r2SCAN shifted to the HSE06 gap gives Fr2RaAm2O7 (I4/mmm) a refractive index at 589 nm (across c) of 2.24 and a refractive index at 589 nm (along c) of 2.28.
r2SCAN shifted to the HSE06 gap with spin–orbit coupling gives the bismuth protactinium telluride BiPaTe4 (P2/m) a refractive index at 589 nm (nearly perpendicular to the ab plane) of 3.70, a refractive index at 589 nm (along b) of 4.62 and a refractive index at 589 nm (at 10° from a) of 5.08.
r2SCAN shifted to the HSE06 gap predicts that O5PSb (Fddd) has a refractive index at 589 nm (along a) of 1.75, a refractive index at 589 nm (along b) of 1.76 and a refractive index at 589 nm (along c) of 1.76.
r2SCAN shifted to the HSE06 gap gives the strontium thulium bismuth oxide Sr2TmBiO6 (R-3) a refractive index at 589 nm (across c) of 2.03 and a refractive index at 589 nm (along c) of 2.01.
r2SCAN+rVV10 shifted to the HSE06 gap gives the cesium sodium iridium chloride CsNaIrCl6 (P312) a refractive index at 589 nm (across c) of 1.76 and a refractive index at 589 nm (along c) of 1.88.
r2SCAN shifted to the HSE06 gap gives the scandium indium fluoride ScInF6 (R-3) a refractive index at 589 nm (across c) of 1.45 and a refractive index at 589 nm (along c) of 1.46.
r2SCAN+rVV10 shifted to the HSE06 gap predicts that Br2ILiSr (P21/m) has a refractive index at 589 nm (at 28° from c) of 1.78, a refractive index at 589 nm (along b) of 1.79 and a refractive index at 589 nm (at 29° from a) of 1.81.
r2SCAN shifted to the HSE06 gap gives K2BrClF8 (Immm) a refractive index at 589 nm (along a) of 1.38, a refractive index at 589 nm (along b) of 1.81 and a refractive index at 589 nm (along c) of 1.82.
r2SCAN+U shifted to the HSE06 gap predicts that the chromium molybdenum fluoride CrMoF5 (P21/c) has a refractive index at 589 nm (at 20° from c) of 1.54, a refractive index at 589 nm (along b) of 1.56 and a refractive index at 589 nm (at 36° from a) of 1.56.
r2SCAN+rVV10 shifted to the HSE06 gap predicts that BrLiO3S (C2/m) has a refractive index at 589 nm (nearly perpendicular to the bc plane) of 1.59, a refractive index at 589 nm (along b) of 1.61 and a refractive index at 589 nm (at 4° from c) of 1.83.
r2SCAN shifted to the HSE06 gap predicts that AlK3O8P2 (C2/m) has a refractive index at 589 nm (at 21° from c) of 1.60, a refractive index at 589 nm (along b) of 1.61 and a refractive index at 589 nm (at 22° from a) of 1.62.
r2SCAN+rVV10 shifted to the HSE06 gap gives C8H7F3O (P212121) a refractive index at 589 nm (along a) of 1.64, a refractive index at 589 nm (along b) of 1.62 and a refractive index at 589 nm (along c) of 1.73.